Simulation summary

## intermetallic Ti<sub>6</sub>HfAl (space group P-6m2), (0001) biaxial strain, ε<sub>∥</sub> = +1%, ε<sub>⊥</sub> = 0
r2SCAN meta-GGA results
average nearest-neighbor distance: 2.903 Å
smallest first-neighbour distance of aluminum: 2.896 Å
maximum distance from Al to its first-shell neighbors: 2.984 Å

## HfTaVSi6 (space group P2)
PET-OMAD-S (machine-learned potential) results
lowest zone-centre optic mode frequency (negative when imaginary): 110.7 1/cm

## pyrite-type SiO<sub>2</sub>
r2SCAN meta-GGA results
lowest zone-centre optic mode frequency (negative when imaginary): 344.8 1/cm
⟨ε<sub>∞</sub>⟩: 3.736
directionally averaged long-wavelength refractive index: 1.933
Δn (n<sub>e</sub> − n<sub>o</sub>): 0.000
experimental value: SiO2 (phase not stated): refractive index = 1.54 (powder, filler pigment); SiO2 (quartz, P3121): size of the birefringence = 0.009 (approximate value); SiO2 (α-quartz, P3121): electronic permittivity = 2.4

## sodium mercury gallium telluride (NaHg<sub>2</sub>GaTe<sub>4</sub>) (space group I-42m)
MACE-MPA-0 (machine-learned potential) results
remark: without LO-TO splitting
maximum zone-center phonon frequency (no LO-TO splitting): 181 1/cm

## Ti3S4Te2 (space group P3m1)
HSE06+D3(BJ) results
lowest zone-centre optic mode frequency (negative when imaginary): 32.26 1/cm

## Ti<sub>4</sub>SiGe<sub>3</sub> (space group Cm), with the lattice vectors of Sn<sub>4</sub>SiGe<sub>3</sub>
HISS results
largest local magnetic moment (spin contribution): 1.037 μB

## intermetallic NiAuIn (space group F-43m)
optB88-vdW results
mean density of states in a window of roughly ±0.2 eV centred on E<sub>F</sub>: 0.568 states/eV per atom
mean Fermi speed: 7.037 10⁵ m/s

## Ba<sub>4</sub>O<sub>3</sub>F<sub>2</sub> (space group C2/m)
PBEsol+D3 results
remark: doubtful
hole eff. mass (directional harmonic avg.): 2.801 mₑ